Computed values

Within PBEsol, Si_Co substitutional defect at the coincidence-site interface of B20-type CoSi(001) and Ti-terminated TiN(111) (one antisite atom per 1.15 nm², matched at 6:15 surface cells, rotated by 0°, TiN strained by 1.5% and -2.4%) (remark: the same calculation in r2SCAN missed its lab check; an idealized interface, with no sites tried inside the TiN; the interface was relaxed in a higher electronic state; the conductor would break within itself first) is found to have a Rice–Wang ΔW<sub>sep</sub> per antisite atom, antisite on the TiN fracture surface (negative = embrittling) of -0.57 eV. Within RPBE, the C54 TiSi<sub>2</sub>(001)/wurtzite AlN(000-1) (N-terminated) coincidence interface with Ti at a substitutional Si site (one antisite atom per 0.79 nm², matched at 4:9 surface cells, rotated by 0.1°, AlN strained by 2.5% and 1.9%, with a the shortest axis and c the longest) (remark: the same calculation in r2SCAN missed its lab check; an idealized interface, with no sites tried inside the AlN; the conductor would break within itself first; the fracture surfaces are metastable) is found to have a Rice–Wang ΔW<sub>sep</sub> per antisite atom, antisite on the TiSi<sub>2</sub> fracture surface (negative = embrittling) of 0.39 eV. Within r2SCAN, Ru-site Al at the commensurate RuAl(110)/3C-SiC(111) heterointerface, Si-terminated on the SiC side (one antisite atom per 1.64 nm², matched at 13:20 surface cells, rotated by 16.1°, SiC strained by 0.8% and -1.3%) (remark: this method missed its lab check; an idealized interface, with no sites tried inside the SiC; the host has moments that may be an artifact; includes a transfer of charge that parted faces wouldn't have) is found to have a Rice–Wang ΔW<sub>sep</sub> per antisite atom, antisite on the SiC fracture surface (negative = embrittling) of -0.09 eV and a change in the work of separation per unit area, antisite atom on the SiC fracture surface of -0.01 J/m².